According to r²SCAN, interstitial P in IrSi (space group Pnma) (most stable site, P takes a site of Si and pushes that atom out, P next to 6 Ir and 2 Si, host Si displaced off the lattice sites) has a smallest ħω of the three localized P modes in a rigid host lattice of 38 meV, a P vibrational energy ħω (middle of three modes, frozen host lattice) of 44 meV and a ħω_max of the three P modes (fixed host) of 51 meV.